DFT results

crystal	space group	case	theory	remark	result
wurtzite GaN	-	complex of a native Ga interstitial and C incorporated on the N sublattice	DFT-HSE06	-	association energy for $\mathrm{C_{N}}$ (q = -1) + $\mathrm{Ga_{i}}$ (q = +3) -> ($\mathrm{C_{N}}$–$\mathrm{Ga_{i}}$) (q = +2) (positive = bound) 2.22 eV; association energy for $\mathrm{C_{N}}$ (q = -1) + $\mathrm{Ga_{i}}$ (q = +1) -> ($\mathrm{C_{N}}$–$\mathrm{Ga_{i}}$) (q = 0) (positive = bound) 1.30 eV
orthorhombic HfO$_2$	No. 29	complex of Ti incorporated on the Hf sublattice and Al incorporated on the Hf sublattice	DFT-r2SCAN	-	association energy for $\mathrm{Al_{Hf}}$ (q = 0) + $\mathrm{Ti_{Hf}}$ (q = 0) -> ($\mathrm{Al_{Hf}}$–$\mathrm{Ti_{Hf}}$) (q = 0) (positive = bound) 0.18 eV; association energy for $\mathrm{Al_{Hf}}$ (q = -1) + $\mathrm{Ti_{Hf}}$ (q = 0) -> ($\mathrm{Al_{Hf}}$–$\mathrm{Ti_{Hf}}$) (q = -1) (positive = bound) 0.19 eV; association energy for $\mathrm{Al_{Hf}}$ (q = -1) + $\mathrm{Ti_{Hf}}$ (q = -1) -> ($\mathrm{Al_{Hf}}$–$\mathrm{Ti_{Hf}}$) (q = -2) (positive = bound) -0.08 eV; association energy for $\mathrm{Al_{Hf}}$ (q = -1) + $\mathrm{Ti_{Hf}}$ (q = -2) -> ($\mathrm{Al_{Hf}}$–$\mathrm{Ti_{Hf}}$) (q = -3) (positive = bound) -0.19 eV
α-quartz SiO2	P3221	F on O's site next to interstitial F	DFT-HSE06	F_i(+1) can rearrange into a lower defect; F_i can rearrange into a lower defect	association energy for Fermi level at the valence band maximum (positive = bound) 0.24 eV
monoclinic ZrO2	P21/c	Al on Zr's site next to interstitial F	DFT-r2SCAN	Al_Zr–F_i can rearrange into a lower defect; F_i can rearrange into a lower defect	association energy for $\mathrm{Al_{Zr}}$ (q = -1) + $\mathrm{F_{i}}$ (q = -1) -> ($\mathrm{Al_{Zr}}$–$\mathrm{F_{i}}$) (q = -2) (positive = bound) 0.17 eV
diamond cubic Si	No. 227	complex of a substitutional Sb impurity and a substitutional C impurity	DFT-HSE06	-	association energy for $\mathrm{C_{Si}}$ (q = 0) + $\mathrm{Sb_{Si}}$ (q = +1) -> ($\mathrm{C_{Si}}$–$\mathrm{Sb_{Si}}$) (q = +1) (positive = bound) -0.11 eV; association energy for $\mathrm{C_{Si}}$ (q = 0) + $\mathrm{Sb_{Si}}$ (q = +1) + e⁻ -> ($\mathrm{C_{Si}}$–$\mathrm{Sb_{Si}}$) (q = 0) (positive = bound) 0.02 eV; association energy for $\mathrm{C_{Si}}$ (q = 0) + $\mathrm{Sb_{Si}}$ (q = +1) + 2 e⁻ -> ($\mathrm{C_{Si}}$–$\mathrm{Sb_{Si}}$) (q = -1) (positive = bound) 0.05 eV
wurtzite AlN	P63mc	Zr on Al's site next to interstitial H	DFT-r2SCAN	-	association energy for $\mathrm{Zr_{Al}}$ (q = +1) + $\mathrm{H_{i}}$ (q = +1) -> ($\mathrm{Zr_{Al}}$–$\mathrm{H_{i}}$) (q = +2) (positive = bound) -0.32 eV; association energy for $\mathrm{Zr_{Al}}$ (q = +1) + $\mathrm{H_{i}}$ (q = -1) -> ($\mathrm{Zr_{Al}}$–$\mathrm{H_{i}}$) (q = 0) (positive = bound) 1.30 eV; association energy for $\mathrm{Zr_{Al}}$ (q = 0) + $\mathrm{H_{i}}$ (q = -1) -> ($\mathrm{Zr_{Al}}$–$\mathrm{H_{i}}$) (q = -1) (positive = bound) 0.79 eV
beta-Ga$_2$O$_3$	-	complex of Fe incorporated on the Ga sublattice and Be incorporated on the Ga sublattice	DFT-HSE06	-	association energy for Fermi level at the host's own trapped hole's level (positive = bound) 0.06 eV; association energy for Fermi level in the middle of the gap (positive = bound) 0.06 eV; association energy for Fermi level at the conduction band minimum (positive = bound) -0.30 eV; association energy for neutral defects (positive = bound) 0.17 eV
alpha-Al$_2$O$_3$	-	complex of Mg incorporated on the Al sublattice and F incorporated on the O sublattice	DFT-HSE06	-	association energy for $\mathrm{F_{O}}$ (q = +1) + $\mathrm{Mg_{Al}}$ (q = 0) -> ($\mathrm{F_{O}}$–$\mathrm{Mg_{Al}}$) (q = +1) (positive = bound) 0.38 eV; association energy for $\mathrm{F_{O}}$ (q = +1) + $\mathrm{Mg_{Al}}$ (q = -1) -> ($\mathrm{F_{O}}$–$\mathrm{Mg_{Al}}$) (q = 0) (positive = bound) 0.78 eV; association energy for $\mathrm{F_{O}}$ (q = -1) + $\mathrm{Mg_{Al}}$ (q = -1) -> ($\mathrm{F_{O}}$–$\mathrm{Mg_{Al}}$) (q = -2) (positive = bound) -0.12 eV
monoclinic ZrHfO$_4$	No. 7	complex of Sc incorporated on the Hf sublattice and La incorporated on the Hf sublattice, atomically ordered alloy	PBE0	the host may rearrange around La_Hf–Sc_Hf(0)	association energy for $\mathrm{La_{Hf}}$ (q = 0) + $\mathrm{Sc_{Hf}}$ (q = 0) -> ($\mathrm{La_{Hf}}$–$\mathrm{Sc_{Hf}}$) (q = 0) (positive = bound) 1.07 eV
4H-SiC	No. 186	complex of Ga incorporated on the Si sublattice and B incorporated on the C sublattice	DFT-HSE06	-	association energy for Fermi level at the valence band maximum (positive = bound) 1.14 eV; association energy for Fermi level in the middle of the gap (positive = bound) -0.54 eV; association energy for Fermi level at the conduction band minimum (positive = bound) -0.84 eV; association energy for neutral defects (positive = bound) 1.23 eV
hexagonal La2O3	P-3m1	Si on La's site next to a vacancy of La	DFT-HSE06	the host may rearrange around Si_La–v_La(0); Si_La–v_La can rearrange into a lower defect; the host may rearrange around v_La(0)	association energy for neutral defects (positive = bound) 4.04 eV
monoclinic ZnGaInO$_4$	No. 10	complex of W incorporated on the In sublattice and antisite Ga on the Zn sublattice, atomically ordered alloy	DFT-r2SCAN	Ga_Zn–W_In(+4) may not be converged; W_In(+3) may not be converged	association energy for $\mathrm{Ga_{Zn}}$ (q = +1) + $\mathrm{W_{In}}$ (q = +3) -> ($\mathrm{Ga_{Zn}}$–$\mathrm{W_{In}}$) (q = +4) (positive = bound) -0.76 eV
cubic In$_2$O$_3$	-	complex of Si incorporated on the In sublattice and Si incorporated on the In sublattice	DFT-HSE06	-	association energy for Fermi level at the host's own trapped hole's level (positive = bound) 0.70 eV; association energy for Fermi level in the middle of the gap (positive = bound) 0.52 eV; association energy for Fermi level at the conduction band minimum (positive = bound) 0.52 eV; association energy for neutral defects (positive = bound) 0.52 eV